Computed values

individual silicon adatom on the surface of monolayer 1T-ZrS2 by PBEsol (remark: not checked against measurements) => adatom adsorption energy E_ads (gas-phase atom as zero, negative if bound) -3.697 eV
amorphous In-Ga-Zn-O (In:Ga:Zn = 2:1:3), O atom (bonded to 1 In and 3 Zn; to 2 In and 2 Zn without the defect; 3.02 Å from the defect) at an O vacancy (charge +2; the missing O was bonded to 1 Ga and 3 Zn; nearest metals Zn at 2.3 Å, Zn at 2.4 Å, Zn at 2.6 Å, Ga at 3.0 Å and Zn at 3.4 Å) by HSE06 on r2SCAN geometries (remark: such values missed their lab check; a learned potential made the glass) => ¹⁷O QCC (C_Q) 2.34 MHz
Ge dangling bond back-bonded to two Ge and one O near the HfO2/Ge(001) interface, 0.4 Å into the Ge from interface 2, the lower (001) face of Ge against HfO2, total charge 0, reaction: Ge-H + H2O → Ge-OH + H2 by HISS (remark: one path at one site in one model; an end point may not be fully relaxed; may include a change elsewhere in the stack; more than one step, with one saddle converged; not checked against measurements) => transition-state energy E_TS referenced to the isolated neutral passivated dangling bond and H2O(g) 0.43 eV
intermediate minimum along the reaction coordinate for W–O scission by HF in the water-solvated WO3 model cluster WO2(OH)-OWO2OH, 4 further explicit waters, etchant at 1 mol/L, a path on which the metal first binds the new group; at this point: with the bond whole and a new group other than water on the metal by B3LYP-D4/C-PCM => length of the W–O bond to the leaving group 1.884 angstrom, new W–F bond length 1.940 angstrom, angle between the newly bound group and the leaving group at the reaction center 151 degrees
rock salt GaN with Li on 8.33% of the cation sites and Hf on 16.7% of the cation sites, stress-free, one quasi-random Ga36Hf8Li4N48 cell by HSE06 on r2SCAN+rVV10 geometries (remark: not checked against measurements) => ΔE_VBM with respect to the wurtzite phase (aligned at anion sites) -0.57 eV, ΔCBM vs. wurtzite, anion alignment -0.24 eV
reaction IrCp(CO)2* → Ir(cyclo[CCHCHCHCH])(CO)2* + H* on Ir(211) precovered with 7.7 NH per nm², 1.82 nm² of surface per periodic cell by rev-vdW-DF2 (remark: this method missed its lab check on clean surfaces' barriers) => activation energy from the adsorbed reactant 0.67 eV, E_TS relative to the gas-phase reactant -2.13 eV, TS energy shift, covered minus clean surface, gas-referenced 2.04 eV
zircon-type hafnium(IV) silicate, La substituting for Hf neighboring Ti substituting for Hf, charge +1, spin 1, about C1 symmetry, nucleus: O with 1 Si at 1.66 Å and 2 Hf at 2.20 to 2.29 Å, 8.21 Å from the atom with the most spin by HSE06 => principal component of A(¹⁷O) with the smallest absolute value 2.04 MHz, intermediate-magnitude principal value of the ¹⁷O hyperfine tensor 2.77 MHz, principal component of A(¹⁷O) with the largest absolute value -86.6 MHz, core-polarisation term of the isotropic ¹⁷O HFCC 25.1 MHz
β-Si3N4(0001) surface with 6.0 OH and 6.0 NH groups per nm², surface Si atom (bonded to O and 2 N, and to O of the adsorbate; 1.1 Å below the adsorbate-free surface's top heavy atom) beside adsorbed atomic O, at a coverage of 0.67/nm² by r2SCAN ΔSCF on r2SCAN+rVV10 geometries (remark: its lab check passed, but had no case like this; the surface is metastable, as it has a lower form; a bond of the surface opens) => binding energy E_b of the silicon 2p3/2 level with respect to the vacuum level of the surface without adsorbates (calibrated to one measured line) 107.95 eV, Si 2p3/2 binding energy shift relative to the substrate peak 0.86 eV, Si 2p3/2 initial-state shift vs. the substrate line 0.47 eV, final-state relaxation term in BE(Si 2p3/2) − BE(substrate Si 2p3/2) 0.39 eV
bixbyite yttrium sesquioxide, Hf substituting for Y neighboring Si substituting for Y, charge -1, C1 symmetry, local vibrational mode: the highest of 2 found about its light atoms, mainly a stretch of O-Si by PBEsol at r2SCAN's lattice (remark: its lab check passed, but had no case like this) => harmonic vibrational frequency 714 cm⁻¹
crystalline silicon (Fd-3m) with 3.9×10²⁰ cm⁻³ of indium impurities occupying 0.781% of the lattice sites, periodic dopants in charge state q = 0, undoped lattice parameters from r2SCAN, w/o SOC by HSE06 on r2SCAN geometries (remark: not checked against measurements) => energy of the lowest VBM-derived level in the doped crystal relative to the undoped VBM -0.349 eV, spectral weight w of the lowest-lying state split from the VB edge 22 %, shift of the second-lowest VBM sublevel (doped − undoped) 0.172 eV, Bloch spectral weight of the second level of the split VBM in order of increasing energy 76 %
amorphous As2Se3 network, reaction As-Se + HCl → As-Cl + H-Se of one molecule with one As-Se bond, at one 2.43 Å bond picked for a low transition state and for a low product, with the attacked As bonded to 3 Se, and the leaving Se to 2 As at an angle of 88° to the bond, with the molecule beside it, before it reacts by r2SCAN+rVV10 (remark: a learned potential made the glass) => As–Se distance (attacked atom to leaving atom) 2.42 angstrom, distance between the attacked As and the Cl of the molecule 3.32 angstrom, distance between the Cl of the molecule and the transferred H 1.32 angstrom, distance between the leaving-group selenium and the transferring hydrogen 3.47 angstrom
trisilylamine adsorbed on Si(110), with one H on each top Si atom, 0.80 intact molecules per nm² by r2SCAN+rVV10 (remark: not checked against measurements) => adsorption energy (negative if bound) -0.36 eV
hydroxylated monoclinic HfO2(-111), with 2.3 terminal OH and 2.3 bridging OH per nm², band of the antisymmetric Hf-O stretch of O bonded to three Hf and Mo (mixed with the Hf-O stretch of OH bonded to two Hf; the higher in wavenumber of 2 such; one mode per cell) at the reacting site after the step O-H* + MoF6 → O-MoF5* + HF, 1.3 nm² cell by PBEsol (remark: such values missed their lab check in r2SCAN+rVV10; other bonds also changed, which the equation doesn't show; the product may have lower forms; less sure, as it couples to atoms that were held) => harmonic frequency 592 cm⁻¹
amorphous In-Ga-Zn oxide (In:Ga:Zn = 1:3:6), O atom (bonded to 1 In and 2 Zn at 1.90 to 2.11 Å), defect-free, quenched sample 8 by HSE06 on r2SCAN geometries (remark: such values missed their lab check; a learned potential made the glass) => ¹⁷O QCC (C_Q) 5.38 MHz
the reaction H2* → 2 H* on Al/Ir-terminated IrAl(110) precovered with 11.7 H per nm², 1.02 nm² cell by optB88-vdW//rev-vdW-DF2 (remark: not checked against measurements) => reaction energy with each species adsorbed separately -0.72 eV
(CH3)2NNH2* → CH3N(CH2)NH2* + H* on Mo(110) precovered with 5.3 I/nm², 1.12 nm² of surface per periodic cell by harmonic transition-state theory on rev-vdW-DF2 (remark: this method missed its lab check on clean surfaces' barriers; the barrier may be too high, as the path starts above the reactants' lowest state; any barrier to entering the layer is left out; may be too fast, as any rise to the separated fragments isn't counted) => log10 of the reactive sticking coefficient at 300 °C, neglecting site blocking by the layer -4.3